- clean (110) surface of tungsten, H2 adsorbed on a full inhibitor layer of trimethoxy(propyl)silane (bound by Si(nPr)(OMe)3 → SiC5H13O2* + CH2O* + ½ H2; 2.0 per nm²), in-plane cell area 1.48 nm²: rev-vdW-DF2//r2SCAN+rVV10 (remark: r2SCAN+rVV10 missed its lab check on layers' densities and losses; the reference surface relaxed to a lower form) energy of molecular adsorption, with negative values meaning bound -0.05 eV